Computed values

When an antiparallel bilayer of GaSe-type InS on ZrSe2 in AbC CbbC stacking (sites lettered from the bottom, anions in capitals, strained to a common lattice) is calculated with r2SCAN+rVV10 (remark: not checked against measurements), the energy relative to AbC AccA stacking is 79.38 meV per unit cell, the interlayer spacing d (between the facing atomic planes) is 3.714 angstrom and the potential step ΔV (upper minus lower vacuum) is 86.7 mV.
We ran LDA on an antiparallel bilayer of GaSe-type AlSe on SnS2 in AbC CbbC stacking (sites lettered from the bottom, anions in capitals, strained to a common lattice) (remark: not checked against measurements) and found that its energy relative to AbC AccA stacking is 65.44 meV per unit cell, its interlayer spacing d (between the facing atomic planes) is 3.709 angstrom and its potential step ΔV (upper minus lower vacuum) is 37.7 mV.
We ran LDA on a bilayer of GaSe-type Ga2SSe (Se-Ga-Ga-S from the bottom) on HfS2 in AbC CbbC stacking (sites lettered from the bottom, anions in capitals, strained to a common lattice) (remark: not checked against measurements) and found that its energy relative to AbC AccA stacking is 59.95 meV per unit cell, its interlayer spacing d (between the facing atomic planes) is 3.549 angstrom and its potential step ΔV (upper minus lower vacuum) is -13.2 mV.
When a bilayer of GaSe-type GaInSe2 (Se-Ga-In-Se from the bottom) on SnSe2 in AbC CbbC stacking (sites lettered from the bottom, anions in capitals, strained to a common lattice) is calculated with LDA (remark: not checked against measurements), the energy relative to AbC AccA stacking is 77.65 meV per unit cell, the interlayer spacing d (between the facing atomic planes) is 3.737 angstrom and the potential step ΔV (upper minus lower vacuum) is -169.0 mV.
When a bilayer of GaSe-type GaInS2 (S-Ga-In-S from the bottom) on HfSe2 with its upper layer shifted 1/6 of the cell's long diagonal from AbC CbbC stacking (sites lettered from the bottom, anions in capitals, strained to a common lattice, AbC AccA is at 1/3) is calculated with r2SCAN+rVV10 (remark: not checked against measurements), the energy relative to AbC AccA stacking is 47.21 meV per unit cell, the interlayer spacing d (between the facing atomic planes) is 3.503 angstrom and the potential step ΔV (upper minus lower vacuum) is -303.5 mV.
When a bilayer of GaSe-type Ga2SSe (S-Ga-Ga-Se from the bottom) on PtSe2 midway between AbC AccA and AbC BaaB stacking (sites lettered from the bottom, anions in capitals, strained to a common lattice) is calculated with HSE06-D3(BJ) on r2SCAN+rVV10 geometries (remark: not checked against measurements; sensitive to the layer spacing, which this method didn't relax), the energy relative to AbC AccA stacking is 26.64 meV per unit cell.
When a bilayer of GaSe-type GaInSe2 (Se-In-Ga-Se from the bottom) on ZrSe2 in AbC CbbC stacking (sites lettered from the bottom, anions in capitals, strained to a common lattice) is calculated with r2SCAN+rVV10 (remark: not checked against measurements), the energy relative to AbC AccA stacking is 75.89 meV per unit cell, the interlayer spacing d (between the facing atomic planes) is 3.745 angstrom and the potential step ΔV (upper minus lower vacuum) is 375.2 mV.
We ran LDA on a bilayer of GaSe-type GaInS2 (S-Ga-In-S from the bottom) on SnSe2 in AbC CbbC stacking (sites lettered from the bottom, anions in capitals, strained to a common lattice) (remark: not checked against measurements) and found that its energy relative to AbC AccA stacking is 63.06 meV per unit cell, its interlayer spacing d (between the facing atomic planes) is 3.666 angstrom and its potential step ΔV (upper minus lower vacuum) is -240.0 mV.